α-cristobalite SiO2(101) with 4.9 single silanols per nm², reaction O-H* + MoCl5 → O-MoCl4* + HCl (first ligand exchange), 1.63 nm² cell by transition-state theory on HSE06-D3(BJ)//r2SCAN+rVV10 with a ωB97M-V cluster correction (remark: r2SCAN+rVV10 missed its lab check on barriers) => log10 of the reaction rate per free site in s⁻¹ from the gas at 1 Torr and 200 °C 4.2, log10 of the reaction rate per free site in s⁻¹ from the gas at 1 Torr and 300 °C 3.3, log10 of the reaction rate per free site in s⁻¹ from the gas at 1 Torr and 400 °C 2.6, lg(k/s⁻¹), adsorbed state → TS, at 100 °C 5.3, lg(k/s⁻¹), adsorbed state → TS, at 200 °C 6.7, lg(k/s⁻¹), adsorbed state → TS, at 300 °C 7.6
zinc blende indium monophosphide by PBEsol => d_P–In (4 nearest In) 2.57 Å, P–In stretching force constant for the 4 nearest In neighbors 5.6 eV/Å²
the aqueous cleavage of the Hf-O bond of Hf(OH)3-OHf(OH)3 (a cluster model of HfO2) by HF2⁻, 3 further explicit waters, etchant at 1 mol/L, a path on which the metal first binds the new group by LC-ωPBE-D3(BJ)/SMD//B3LYP-D4 (remark: this method missed its lab check; the metal has fewer neighbors than in many solids, so may react far more easily than its film; the metal may hold too few waters; ωB97M-V's barriers on metals are below measured ones; forms with a further bridge, which can be much lower, were left out) => free energy of activation ΔG_act (25 °C, max. rise from reactants or any prior minimum) 49.0 kJ/mol, log10 of the pseudo-first-order Eyring rate constant per bond in s⁻¹ at 25 °C and 1 mol/L etchant 4.2
Li2Ta3N5 (C2/m), r2SCAN-relaxed structure, b < c < a by HSE06 + Boltzmann transport with a constant mean free path (remark: not checked against measurements) => transverse ordinary magnetoresistance Δρ/ρ_0 (three-axis mean, B × mean free path = 100 T·nm) 1.8 %, transverse ordinary magnetoresistance Δρ/ρ_0 (three-axis mean, B × mean free path = 1000 T·nm) 51 %, orbital Δρ_∥/ρ_0 averaged over three axes at Bℓ = 100 T·nm 0.64 %, orbital Δρ_∥/ρ_0 averaged over three axes at Bℓ = 1000 T·nm 12 %
bond scission in CH3NH2* giving CH3* and NH2* on C49-TiSi2(021) terminated by Si atoms (lattice constants a < c < b) by RPBE//rev-vdW-DF2 (remark: not checked against measurements) => energy change of the surface reaction, each species adsorbed on its own -1.32 eV
F on O's site in amorphous In-Ga-Zn oxide (In:Ga:Zn = 1:3:2), at an O site originally bonded to Ga at 1.84 Å, Zn at 1.88 Å, In at 2.22 Å, Fermi level at the conduction band minimum, against ½F2 and ½O2 by HISS (remark: a learned potential made the glass; not checked against measurements; one site in one model) => defect formation energy, q = +1 0.01 eV, defect formation energy, q = -1 0.39 eV
protonolysis reaction BCl3(g) + N2H4(g) → BCl2NHNH2(g) + HCl(g) by ωB97M-V//ωB97X-D3(BJ) => Δ_rH(298 K) -63.9 kJ/mol, Gibbs free energy of reaction at 100 °C and 1 bar -60.7 kJ/mol, Gibbs free energy of reaction at 200 °C and 1 bar -60.0 kJ/mol, Gibbs free energy of reaction at 300 °C and 1 bar -59.5 kJ/mol, Gibbs free energy of reaction at 400 °C and 1 bar -59.2 kJ/mol
CF4 on the hydroxylated (-111) facet of monoclinic-phase ZrO2 bearing 4.5 bridging OH nm⁻², associative (non-dissociative) adsorption at 0.75 nm⁻² by r2SCAN+rVV10 => Q_Bader(adsorbate), net -0.03 e, adsorption-induced vacuum level shift -0.12 eV
amorphous In-Ga-Zn-O (In:Ga:Zn = 3:1:2), O atom (bonded to 2 In and 2 Zn at 2.05 to 2.18 Å), sample 4, generated by quenching, no defect introduced by HSE06 on r2SCAN geometries (remark: such values missed their lab check; a learned potential made the glass) => ¹⁷O C_Q -1.64 MHz
F on O's site in a stack of amorphous HfO2 and amorphous SiO2 between TiN(001) electrodes with 1.7 more O per nm², 2.1 Å from the electrode's outer plane at interface 2 (with the amorphous SiO2), at a site bonded to 1 Si + 1 Ti, 8.6×10¹³ per cm² by HSE06 (remark: one site in one model) => number of electrons transferred from the defect to the electrode (Bader) 0.46, Bader charge on F -0.89 e
the gas-phase dissociative electron attachment e⁻ + Si(OH)3(OMe) → Si(OH)3⁻ + OCH3 by r2SCAN-D4//ωB97X-D3(BJ) (remark: not checked against measurements) => thermochemical threshold E_th(0 K) 3.84 eV
antiparallel bilayer of MgCl2 on H-MoTe2 in AbA CbA stacking, stacking sequence read from the bottom up, capital letters denote anions, lattice-matched by strain by r2SCAN+rVV10 (remark: not checked against measurements) => E_VBM(K) − E_vac (top side) -4.932 eV, proportion of the valence-band-edge state localised in layer 1 from the bottom 100 %, proportion of the valence-band-edge state localised in layer 2 from the bottom 0.00 %, E_CBM(K) − E_vac (top side) -3.811 eV, layer-resolved CBM weight (layer 1, numbered bottom to top) 100 %, layer-resolved CBM weight (layer 2, numbered bottom to top) 0.00 %
amorphous In-Ga-Zn-O (In:Ga:Zn = 10:1:1), O atom (bonded to 3 In and 1 Zn; 2.75 Å from the defect) at an O vacancy holding one H (charge +1; as H on metal; the missing O was bonded to 3 In and 1 Zn; nearest metals In at 2.1 Å, In at 2.2 Å, Zn at 2.4 Å, In at 2.8 Å and In at 3.4 Å) by r2SCAN (remark: not checked against measurements; a learned potential made the glass; without the cell's charged background, about 0.2 eV higher per unit of positive charge; with the core hole its sign may differ) => initial-state O 1s core-level shift (CLS) from the mean O binding energy in the defect-free film -0.06 eV, initial-state oxygen 1s core-electron binding energy minus that of the same atom without the defect 0.16 eV
the reaction NH2* → NH* + H* on Pt(111) by optB88-vdW//rev-vdW-DF2 (remark: not checked against measurements) => energy change of the surface reaction, each species adsorbed on its own -0.01 eV
HF-induced Si–Si bond scission in the silicon model cluster Si(SiH3)2F–SiH3 in the aqueous phase, associative pathway, 3 additional explicit waters, etchant concentration 1 mol/L by DLPNO-CCSD(T)/CBS//B3LYP-D4 plus ωB97M-V/SMD solvation (remark: this method missed its lab check; in ωB97M-V/SMD it lies below a neighboring minimum, so is no barrier from that side) => Gibbs free energy of the first transition state (Si-F bond formation and H transfer) relative to the separated reactants at 25 °C 50.8 kJ/mol
SiO/MoSi2(10-11) (hexagonal phase, Si termination) by RPBE//rev-vdW-DF2 (remark: the same calculation in rev-vdW-DF2 missed its lab check) => E_ads (negative if bound) -2.00 eV, E_form (ref. H2O(g), SiH4(g), H2(g)) -0.65 eV